Calculations on a (100) film of Co$_{3}$Pt$_{2}$Ni$_{4}$ (with a thickness of about 11 Å, orientation given in the ordered crystal's own axes) with GGA-PBEsol yield a work function of 4.79 eV.

With GGA-PBEsol, we obtain for a (10$\bar{1}$0) slab of hexagonal Pd$_{3}$Au$_{3}$Ga$_{2}$ in P$\bar{6}$2m (6.1 Å thick) a work function of 4.96 eV.

With BLYP, we obtain for a (110) slab of tetragonal YCrO$_{4}$ in I4$_{1}$/amd (7.5 Å thick) a work function of 4.46 eV.

As measured, MoO2 (P21/c) has a work function of 5.9 eV (photoemission spectroscopy). With HISS, we obtain for a (110) slab of rutile MoO$_{2}$ in P4$_{2}$/mnm (10.4 Å thick) a work function of 5.60 eV.

Calculations on a (112̄0)-oriented Ti₂PtAgAl₂ surface in P6̄m2 (6.6 Å thick film) with optB88-vdW yield a work function of 4.74 eV.

Calculations on a (110) film of WIr (approximately 8 Å thick, {100} in cubic notation, with platinum replacing the outermost iridium) with HSE12 yield a work function of 4.77 eV.

Calculations on a (111) slab of cubic Ti$_{3}$Te in Pm$\bar{3}$m (9.4 Å thick) with r²SCAN yield a work function of 3.84 eV.

With HSE, we obtain for a (101) slab of tetragonal BaMn$_{2}$Bi$_{2}$ in I4/mmm (8.6 Å thick) (remark: not the ground state) a work function of 4.02 eV.

With r²SCAN, we obtain for a (110) slab of tetragonal TiNbWAl in P4mm (11.5 Å thick) a work function of 4.67 eV.

Calculations on a (11$\bar{2}$0) slab of rhombohedral InAu$_{2}$Sb in R$\bar{3}$m (8.3 Å thick) with PBEsol+D3 yield a work function of 4.42 eV.

With r²SCAN, we obtain for Sb substituting for Se (site 4 of 6) in a sheet of Hf4ZrS4Se6 (16.7% Sb) a work function of 5.74 eV.

With r²SCAN+D3(BJ)-ATM+SOC, we obtain for a (010) slab of orthorhombic Ti$_{6}$WIr$_{5}$ in Cmmm (19.3 Å thick) a work function of 4.53 eV.

With HSEsol, we obtain for a (10$\bar{1}$0) slab of hexagonal Y$_{6}$AlSb$_{2}$ in P$\bar{6}$2m (7.1 Å thick) a work function of 3.07 eV.

Calculations on a (10$\bar{1}$0) slab of hexagonal La$_{3}$NiIn$_{3}$Ge$_{2}$ in P$\bar{6}$2m (19.4 Å thick) with GGA-PBEsol yield a work function of 2.93 eV.

Calculations on a (110) slab of tetragonal Hf$_{2}$VPt in P4/mmm (9.2 Å thick) with BLYP (remark: doubtful) yield a work function of 3.26 eV.

With r²SCAN, we obtain for a (101) film of Sc2O (about 12 Å thick, with La for the outermost Sc) a work function of 2.48 eV.

Calculations on a (110) slab of orthorhombic Hf$_{3}$SiC in Cmcm (13.0 Å thick) with rev-vdW-DF2 yield a work function of 3.69 eV.

With DFT-LDA, we obtain for a (10$\bar{1}$0) slab of rhombohedral BaRh$_{2}$In in R$\bar{3}$m (5.3 Å thick) a work function of 2.39 eV.

Calculations on a (11$\bar{2}$0) slab of trigonal Au$_{2}$AgInSb in P3m1 (4.3 Å thick) with MS-PBEl (remark: doubtful) yield a work function of 4.31 eV.

Calculations on a (11$\bar{2}$0) slab of rhombohedral Y$_{2}$SiSe in R$\bar{3}$m (8.1 Å thick) with r²SCAN yield a work function of 3.73 eV.

With GGA-PBEsol, we obtain for a (110) slab of monoclinic ordered Ga$_{0.7}$Al$_{0.3}$ in C2/m (15.3 Å thick) a work function of 4.30 eV.

With vdW-DF3-opt2, we obtain for a (101) slab of tetragonal Hf$_{4}$NiSn in P4/mcc (6.3 Å thick) a work function of 4.03 eV.

With MS-PBEl, we obtain for a (010) slab of orthorhombic Sc$_{3}$As$_{2}$S in Immm (5.3 Å thick) (remark: doubtful) a work function of 3.30 eV.

Calculations on a (10$\bar{1}$0) slab of hexagonal Ba$_{5}$Ca in P$\bar{6}$2m (19.1 Å thick) with HSE12s (remark: doubtful: the cells may differ in a second way, such as a distortion that only some of them made, so their differences needn't come from the stated change) yield a work function of 2.31 eV.

Calculations on a (111) slab of cubic Nb$_{2}$Ru$_{6}$B in Fm$\bar{3}$m (9.1 Å thick) with HSE yield a work function of 4.80 eV.

Calculations on a (11$\bar{2}$0) slab of trigonal Pt$_{2}$AuZn$_{7}$ in P3m1 (8.5 Å thick) with GGA-PBEsol yield a work function of 4.68 eV.

Calculations on a (11$\bar{2}$0) slab of rhombohedral Ru$_{3}$Rh$_{3}$Co in R3m (4.0 Å thick) with GGA-PBEsol yield a work function of 4.47 eV.

With r²SCAN+D3(BJ)-ATM, we obtain for a (0001) slab of hexagonal MoZn$_{3}$ in P6$_{3}$/mmc (15.5 Å thick) a work function of 4.53 eV.

Experiment gives CeC2 (I4/mmm) a work function of 2.49 eV. Calculations on a (110) slab of α-CeC$_{2}$ (10.5 Å thick) with GGA-PBEsol yield a work function of 2.67 eV.

Calculations on a (010) slab of orthorhombic Ti$_{3}$Ru in Immm (6.7 Å thick) with HSE yield a work function of 4.57 eV.

With r²SCAN, we obtain for a (100) slab of tetragonal Ti$_{2}$VC$_{3}$ in I4/mmm (4.5 Å thick) a work function of 4.07 eV.

Calculations on a (100) slab of tetragonal BaZn$_{2}$AlGe in I4mm (6.7 Å thick) with GGA-PBEsol yield a work function of 3.55 eV.